Computed values

According to r2SCAN+rVV10, a free-standing (100) film of 6 cation layers cut from antipolar orthorhombic (Pbca) HfO2 (indexed on a 10.0 × 5.2 × 5.0 Å cell, at -3% biaxial strain, bare) (remark: not checked against measurements; it may have no barrier to the lower form; only metastable) has an average metal–oxygen bond distance for O bonded to 2 cations on the side with the lower vacuum level of 2.01 Å, an average Bader charge of O bonded to 2 cations at the surface with the lower vacuum level of -1.27 e, an average metal–oxygen bond distance for O bonded to 3 cations on the side with the lower vacuum level of 2.07 Å, an average Bader charge of O bonded to 3 cations at the surface with the lower vacuum level of -1.30 e, an average metal–oxygen bond distance for O bonded to 4 cations on the side with the lower vacuum level of 2.18 Å and an average Bader charge of O bonded to 4 cations at the surface with the lower vacuum level of -1.33 e.